Simulation summary

We ran HISS on TaAu$_{3}$ in Fm$\bar{3}$m and found that its calculated bandgap energy is 0.0 eV.

We ran AM05 on body-centered tetragonal indium and found that its calculated bandgap energy is 0.0 eV. In the lab, it shows a band gap of 0 eV (a metal, no gap).

We ran rVV10 on carbon dioxide (CO$_{2}$) in Pnma and found that its calculated bandgap energy is 6.3 eV.

When LuI$_{3}$O$_{9}$ in P2$_{1}$/c (at the lattice parameters of EuI$_{3}$O$_{9}$) is calculated with DFT (r2SCAN), the calculated bandgap energy is 4.0 eV.

When Ag$_{3}$VS$_{3}$Te in R3m is calculated with HSE12s, the calculated bandgap energy is 1.7 eV.

When Rb$_{3}$NiO$_{2}$ in P4$_{2}$/mnm (ferromagnetic) is calculated with hybrid DFT (HSE06), the calculated bandgap energy is 2.4 eV.

We ran DFT-PBEsol on V$_{3}$B$_{4}$ in Immm and found that its calculated bandgap energy is 0.0 eV.

When RbRuTe$_{2}$ in C2/c (P = 1.5 GPa) is calculated with HLE17, the calculated bandgap energy is 0.0 eV.